an O vacancy with 2 neighboring O replaced by 2 N, near the a-HfO₂/a-In₂O₃ interface (2.4 Å into the a-In₂O₃ from interface 1) was studied in TASK (remark: one site in one model; a metastable level in HSE06; the glass itself may hold the carrier; a nearby site is lower; a lower state of another sort isn't counted; the same calculation in HSE06 missed its lab check), where its ε(+2/+1) − E_VBM, a-In₂O₃ equals 0.65 eV.